AuAg [P-3m1]; HISS (remark: doubtful); D(E) averaged from about 0.4 eV below to about 0.4 eV above E_F 0.282 states/eV per atom
Sr2Ca3Zn2 [C2/m]; DFT (PBEsol); E_f -0.09 eV atom⁻¹
KIrS2 [P-3m1], (11-20)-oriented surface, 3.7 Å thin film; HSE12+SOC; computed bandgap 1.16 eV
Ag2ZnCoTeO6 [C2]; hybrid DFT (HSE06); largest atomic spin magnetic moment 2.713 μ_B
Ca5S4Se [C2/m], (010) surface, 6.0 Å film; hybrid DFT (HSE06); computed bandgap 2.29 eV
Hf2ZrTi3N6 [P3m1], vanadium at the hafnium position (site 2 of 2), 1 out of 8; hybrid DFT (HSE06) (remark: doubtful: the average over energy may be far from the value at the Fermi level itself, and can even change the other way); D(E) averaged from about 0.4 eV below to about 0.4 eV above E_F 0.249 states/eV per atom
Cd6SSe5 [Cmmm], neutral cadmium vacancy (site 4 of 4), simulation box of 24 atoms; DFT (r2SCAN); average outward relaxation of the first-neighbor shell around the defect 0.110 angstrom; displacement d_max of the most displaced host atom 0.187 angstrom
MoNiAu2 [P4mm], (110) surface, 3.9 Å film; DFT (PBEsol); computed bandgap 0.00 eV
Sn2SiGe [P63mc]; GFN1-xTB (tight binding); volume per atom 27.8 A^3/atom
RbBiF6 [R-3], (11-20) surface, 7.8 Å film; DFT (r2SCAN); electron affinity χ 6.20 eV
K2VCl3F [Immm], (010)-oriented surface, 12.2 Å thin film; hybrid DFT (HSE06) (remark: not the ground state); ionisation energy 4.30 eV
TaNbPd12Zn2 [I4/mmm]; DFT (PBEsol); volume per atom 14.6 A^3/atom
Zr3Sn [Pm-3m]; DFT (r2SCAN); unit cell dimension a 4.468 angstrom
RbTl2ClBr2 [Cm]; DFT (r2SCAN); electron band mass 0.55 m_e
RaCd2P2 [P-3m1], germanium at the phosphorus position, 1 out of 12; DFT (PBEsol) (remark: doubtful: the moment doesn't fit the electron count, so bands are partly filled on this k-mesh); net magnetic moment of the simulation cell (spin only) 0.549 μ_B; largest atomic spin magnetic moment 0.081 μ_B
Hf2Ni2Zn3 [C2/m]; DFT-LDA; D(E) averaged from about 0.2 eV below to about 0.2 eV above E_F 0.584 states/eV per atom